Computed values

Formula, Space group, System, Theory, Remark, Result
HfTiZnCu, P4mm, on the lattice of HfTiAuCu, LDA, -, "near-Fermi-level density of states (DOS, window half-width ≈ 0.2 eV) 0.425 states/eV per atom; Fermi velocity averaged over the Fermi surface 4.308 10⁵ m/s"
ordered Cd₀.₇₅Zn₀.₂₅Se₀.₅Te₀.₅, R3m, -, HSE06, -, m_e* 0.11 mₑ
LaLuIr₄B₄N₂, Cmmm, -, LDA, doubtful: it includes the strain energy of another functional's geometry, ΔH_mix relative to LaIr₂B₂N (I4/mmm) and LuIr₂B₂N (I4/mmm) 6.127 meV atom⁻¹
Y₂ScCu₃, P4/mmm, -, PBEsol, -, V/N 18.8 Å³/atom
CdMg2ZnSeTe3, Amm2, -, LDA, doubtful: it includes the strain energy of another functional's geometry, formation enthalpy -0.63 eV atom⁻¹
Kr, Pm3̄n, -, vdW-DF2, -, V/N 48.8 Å³/atom
Ba3S2Se, P-3m1, on the lattice of Pb3S2Se, r2SCAN, -, calculated direct band gap 1.984 eV
Pd₄AuIn, C2/m, -, vdW-DF-cx, doubtful: it includes the strain energy of another functional's geometry, formation enthalpy -0.32 eV atom⁻¹
SrMgSeTe, R3m, -, PBEsol+D3(BJ), -, calculated direct band gap 1.725 eV
K3Ga3S3Te2Se, P31m, on the lattice of Tl3Ga3S3Te2Se, HSE06+D3(BJ), "doubtful: a control may not isolate what it is meant to, or may not be quite as described", calculated VBM–CBM gap 1.13 eV
BaMgZrSe4, P4/nbm, +1.6% biaxial strain in the (001) plane, PET-OMat-S (machine-learned potential), without LO-TO splitting, top zone-centre optical mode 323 cm-1
TiV₂Ir, P4₂/mmc, -, PET-OMat-S (machine-learned potential), -, V/N 14.3 Å³/atom
GeClI, Pnma, on the lattice of SnClI, evGW0@PBEsol, -, calculated VBM–CBM gap 3.43 eV
Mo₄C₃Si, Pmm2, -, r2SCAN, -, unit-cell parameter a 2.976 Å; cell length b 5.947 Å; lattice constant c 5.212 Å; ρ 8.063 g/cm³; mean nearest-neighbour distance 2.233 Å
SrNiZnGa, R3m, on the lattice of SrAgZnGa, MACE-MPA-0 (machine-learned potential), -, softest optical mode frequency at q = 0 (negative if unstable) 51.33 cm-1
LaPdBi, F-43m, -, PBEsol, -, incompressibility 81 GPa